Simulation summary

| crystal | case | functional | remark | result |
|---|---|---|---|---|
| gaseous IrMeCl2 | name: dichloro(methyl)iridium | ωB97M-V//ωB97X-D3(BJ) | - | proportion of Ir 5d character in the extra electron's orbital in the optimised anion structure 77 %; proportion of Cl 3p character in the extra electron's orbital in the optimised anion structure 15 %; proportion of Ir 6s character in the extra electron's orbital in the optimised anion structure 4 %; RMS orbital radius of the additional electron in the relaxed negative ion 1.6 angstrom |
| gaseous Ir(CO)3 | name: tricarbonyliridium | ωB97M-V//ωB97X-D3(BJ) | - | proportion of Ir 5d character in the extra electron's orbital in the optimised anion structure 78 %; proportion of Ir 6s character in the extra electron's orbital in the optimised anion structure 21 %; RMS orbital radius of the additional electron in the relaxed negative ion 1.3 angstrom |
| gaseous IrCl3 | name: iridium trichloride | ωB97M-V//ωB97X-D3(BJ) | a ground state's spin is unsure | proportion of Ir 5d character in the extra electron's orbital in the optimised anion structure 68 %; proportion of Cl 3p character in the extra electron's orbital in the optimised anion structure 30 %; RMS orbital radius of the additional electron in the relaxed negative ion 1.7 angstrom |
| gaseous IrF5 | name: iridium pentafluoride | ωB97M-V//ωB97X-D3(BJ) | - | proportion of Ir 5d character in the extra electron's orbital in the optimised anion structure 66 %; proportion of F 2p character in the extra electron's orbital in the optimised anion structure 33 %; RMS orbital radius of the additional electron in the relaxed negative ion 1.4 angstrom |
| gaseous IrCl2Br | name: bromodichloroiridium | ωB97M-V//ωB97X-D3(BJ) | a ground state's spin is unsure | proportion of Ir 5d character in the extra electron's orbital in the optimised anion structure 69 %; proportion of Cl 3p character in the extra electron's orbital in the optimised anion structure 19 %; proportion of Br 4p character in the extra electron's orbital in the optimised anion structure 11 %; RMS orbital radius of the additional electron in the relaxed negative ion 1.7 angstrom |
| gaseous IrCp(N2) | name: (cyclopentadienyl)(dinitrogen)iridium | ωB97M-V//ωB97X-D3(BJ) | - | proportion of Ir 5d character in the extra electron's orbital in the optimised anion structure 51 %; proportion of C 2p character in the extra electron's orbital in the optimised anion structure 26 %; proportion of N 2p character in the extra electron's orbital in the optimised anion structure 20 %; RMS orbital radius of the additional electron in the relaxed negative ion 2.0 angstrom |
| gaseous Ir(C5Me5)(CO) | name: carbonyl(pentamethylcyclopentadienyl)iridium | ωB97M-V//ωB97X-D3(BJ) | - | proportion of Ir 5d character in the extra electron's orbital in the optimised anion structure 45 %; proportion of C 2p character in the extra electron's orbital in the optimised anion structure 40 %; proportion of O 2p character in the extra electron's orbital in the optimised anion structure 8 %; RMS orbital radius of the additional electron in the relaxed negative ion 2.0 angstrom |
| gaseous IrCl2Br2 | name: dibromodichloroiridium | ωB97M-V//ωB97X-D3(BJ) | - | proportion of Ir 5d character in the extra electron's orbital in the optimised anion structure 64 %; proportion of Br 4p character in the extra electron's orbital in the optimised anion structure 18 %; proportion of Cl 3p character in the extra electron's orbital in the optimised anion structure 17 %; RMS orbital radius of the additional electron in the relaxed negative ion 1.8 angstrom |
| gaseous IrO2F2 | name: difluorodioxoiridium | ωB97M-V//ωB97X-D3(BJ) | - | proportion of Ir 5d character in the extra electron's orbital in the optimised anion structure 67 %; proportion of F 2p character in the extra electron's orbital in the optimised anion structure 32 %; RMS orbital radius of the additional electron in the relaxed negative ion 1.4 angstrom |
| gaseous Ir(iPr-amd)(CO) | name: carbonyl(N,N'-diisopropylacetamidinato)iridium | ωB97M-V//ωB97X-D3(BJ) | - | proportion of Ir 5d character in the extra electron's orbital in the optimised anion structure 92 %; proportion of N 2p character in the extra electron's orbital in the optimised anion structure 5 %; RMS orbital radius of the additional electron in the relaxed negative ion 1.3 angstrom |
| gaseous IrCl(NH2) | name: amidochloroiridium | ωB97M-V//ωB97X-D3(BJ) | - | proportion of Ir 5d character in the extra electron's orbital in the optimised anion structure 86 %; proportion of Cl 3p character in the extra electron's orbital in the optimised anion structure 10 %; RMS orbital radius of the additional electron in the relaxed negative ion 1.4 angstrom |
| gaseous IrOI2 | name: diiodooxoiridium | ωB97M-V//ωB97X-D3(BJ) | - | proportion of Ir 5d character in the extra electron's orbital in the optimised anion structure 46 %; proportion of I 5p character in the extra electron's orbital in the optimised anion structure 29 %; proportion of O 2p character in the extra electron's orbital in the optimised anion structure 24 %; RMS orbital radius of the additional electron in the relaxed negative ion 2.0 angstrom |